Simulation summary

Lu2UO6 [Immm, No. 71] by r²SCAN → bulk modulus 207 GPa
(10-1)-oriented Ce5Hf2O12 surface [C2/m, No. 12] by r²SCAN → surface energy 1.04 J m⁻²
Fe2BiO [I41/amd, No. 141] by r²SCAN → formation energy per atom -0.31 eV atom⁻¹
LiNi2H3P4O14 [Cc, No. 9] by r2SCAN+U, with HSE06's ε∞ → static εr 5.6